Calculated properties

InGaZnO$_4$ (amorphous, quench rate = 270 K/ps), O atom (neighbours Zn at 1.93 Å (which has 4 O), Zn at 1.97 Å (5 O), Zn at 2.03 Å (4 O), Zn at 2.03 Å (5 O)), no defects, quench no. 3, restructured to lower energy, spectral broadening 1 eV, energy calibration based on the experimental peak position of ZnO | r2SCAN with a full core hole (remark: not checked against measurements; a learned potential made the glass) | O K-edge XAS peak cross-section (1st of 2 peaks) 1.66 Mb | cross section at the 2nd of 2 maxima in the O K-edge NEXAFS 0.41 Mb